Computed values

[HSE06] an O vacancy near the interface of Al2O3 on GaN(0001), 1.1 Å into the amorphous Al2O3 from interface 2, the N face, (000-1), of GaN against Al2O3 (remark: one site in one model; the defect moves or rebonds away from this site; this method missed its lab check): transition level above valence band of GaN (+1/0) = 1.43 eV
[HSE06] N vacancy with added H near the HfO2/GaN(0001) interface, d = 1.5 Å into GaN, interface 1: Ga-polar GaN(0001)/HfO2 (remark: one site in one model; a metastable level; includes a wider rearrangement of the stack; its depth differs with its charge; this method missed its lab check): transition level above valence band of GaN (+1/0) = 2.39 eV, transition level above valence band of GaN (-1/-2) = 3.18 eV
[TASK] an O vacancy with added H near the interface of Al2SiO5 on GaN(0001), 0.8 Å into the amorphous Al2SiO5 from interface 1, the Ga face, (0001), of GaN against Al2SiO5 (remark: one site in one model; the passivant doesn't stay bonded at the defect; the same calculation in HSE06 missed its lab check): transition level above valence band of GaN (+3/+1) = 1.27 eV
[r²SCAN] V_Ga close to the coherent Al0.5Ga0.5N/GaN(0001) heterointerface, Al0.5Ga0.5N strained to GaN, in GaN, 6.2 Å from interface 1 (GaN (0001), Ga face, against Al0.5Ga0.5N), 4 N neighbours (remark: one site in one model; the defect moves or rebonds away from this site; the same calculation in HSE06 missed its lab check): transition level above valence band of GaN (+3/0) = 0.13 eV
[HISS] near-interface Ga dangling bond (N3 backbonds) + OH, SiO2 on polar GaN, d = 0.6 Å into GaN, interface 1: Ga-polar GaN(0001)/SiO2 (remark: one site in one model; a lower structure may be missing; the passivant also bonds to other atoms; its depth differs with its charge; the same calculation in HSE06 missed its lab check): transition level above valence band of GaN (+2/0) = 0.35 eV
[HISS] a Si dangling bond (backed by three N) with added S near the interface of Si3N4 on the polar faces of GaN, 1.0 Å into the amorphous Si3N4 from interface 2, the N face, (000-1), of GaN against Si3N4 (remark: one site in one model; a lower structure may be missing; the passivant also bonds to other atoms; its rebonding leaves an atom further out short of a bond; involves a charge at which the stack's own anions bond to each other; the same calculation in HSE06 missed its lab check): transition level above valence band of GaN (+1/-1) = 2.55 eV
[HISS] V_Ga close to the coherent Al0.25Ga0.75N/GaN(0001) heterointerface, Al0.25Ga0.75N strained to GaN, Ga-polar (0001) GaN/Al0.25Ga0.75N interface 1, 4.2 Å into the Al0.25Ga0.75N, site with 4 N bonds (remark: one site in one model; a metastable level in HSE06; the defect moves or rebonds away from this site; a broken-symmetry spin state; the same calculation in HSE06 missed its lab check): transition level above valence band of GaN (+2/+1) = 0.39 eV